DFT results

Pd5AuSn2 in Amm2; PBEsol; density of states within about 0.2 eV of the Fermi level 0.372 states/eV per atom
Y₂O₃ in R3̄c, (0001) in-plane biaxial strain of +1.5%, no out-of-plane cell relaxation; PBEsol (remark: doubtful); hole mass (harmonic mean over directions) 2.361 m_e
ZrMo3Te8 in Pm, -1.2% uniaxial strain along [001]; rVV10; longest distance from Mo to its first shell of neighbours 3.106 Å; mean transverse strain 0.294 %
WHfN₂ in P6̄m2; PBEsol; elastic constant C13 222.8 GPa; elastic constant C33 446.1 GPa; elastic constant C44 167.8 GPa; Poisson's ratio (Hill average) 0.280; longitudinal speed of sound in a polycrystal 5.962 km/s; transverse speed of sound in a polycrystal 3.296 km/s
FeCuSe₂ in P3m1, (0001) in-plane biaxial strain of -1.5%; PBE; strain normal to the (0001) plane 1.167 %
Al₂CuCo in Cmmm; PBE (remark: doubtful: it includes the strain energy of another functional's geometry); energy of formation -0.23 eV per atom
HfZrS2Se2 in Cm; PBE (remark: doubtful); mean electron mass 0.48 electron masses
Au3In5Sn3Sb in Amm2, -0.75% biaxial strain in the (001) plane; PBEsol; lattice constant a 4.604 Å; lattice constant b 9.692 Å; lattice constant c 13.67 Å; density 8.943 g/cm³; mean distance to the nearest neighbour 2.848 Å; shortest distance from Sb to its first shell of neighbours 3.055 Å
PtGe2 in Pnnm, +1% biaxial strain in the (001) plane; PBEsol; theoretical band gap 0.00 eV [lab value: unstrained PtGe2 (Pnnm): band gap = 0 eV (metallic, no gap)]
Ca3Mg in Fm-3m; PBE; density of states within about 0.2 eV of the Fermi level 1.205 states/eV per atom; mean Fermi velocity 3.088 10⁵ m/s
AlOCl in Pmmn; optB88-vdW; shear modulus (Hill average) 38.32 GPa; Young's modulus (Hill average) 92.73 GPa; Poisson's ratio (Hill average) 0.210
Al₂GaAs₃ in P3m1; PET-MAD-S 1.6 (machine-learned potential); elastic Debye temperature 358.3 K
α-GaLiO₂, under uniaxial strain of -1.5% in the [0001] direction; PBEsol (remark: without LO-TO splitting); top optical phonon 570 cm⁻¹
Mg2CdZnO4 in P4/mmm; WC (remark: doubtful: the gap is so narrow that the bands may be crossed or inverted); theoretical smallest direct gap 2.206 eV
ordered In₀.₅Ga₀.₅Se in R3m; LDA; energy of formation -0.51 eV per atom
ordered W₀.₅Mo₀.₅Si₂ in C2/m, (001) in-plane biaxial strain of +2%; PBEsol; lattice constant a 8.614 Å; lattice constant b 3.259 Å; lattice constant c 6.358 Å; density 7.914 g/cm³; mean distance to the nearest neighbour 2.611 Å; shortest distance from W to its first shell of neighbours 2.613 Å
InGaAlN3 in P3m1, +1.2% uniaxial strain along [11-20]; HSE06@PBE; theoretical band gap 1.84 eV
Ti₂BiKO₆ in P4/mmm, at a pressure of 10 GPa; WC; theoretical smallest direct gap 2.379 eV [lab value: K0.5Bi0.5TiO3 (alloy, P4mm) at ambient pressure: optical gap = 3.01 eV (ceramic, direct, UV-visible)]
Nb2PtPdSi2 in Pmn21, +3% biaxial strain in the (001) plane, other dimensions held; PET-OMat-S (machine-learned potential); energy relative to the unstrained cell 36.53 meV/atom; mean in-plane stress, positive in tension 11.79 GPa
CdMgSiGeO₆ in R3; r2SCAN; energy of formation -2.20 eV per atom
CdSi₂ in R3̄m; MACE-MPA-0 (machine-learned potential) (remark: without LO-TO splitting); top optical phonon 368 cm⁻¹
AlGa₂InO₆ in Cm, under uniaxial strain of +2% in the [001] direction; HSE06@PBE; theoretical band gap 3.58 eV
SrPbZrTiO6 in Pmm2, +3% uniaxial strain along [001], other dimensions held; PBE; mean distance to the nearest neighbour 2.062 Å; shortest distance from Zr to its first shell of neighbours 1.993 Å; longest distance from Zr to its first shell of neighbours 2.423 Å
TaScCa₂O₆ in Pmm2; PBE; elastic Debye temperature 436.5 K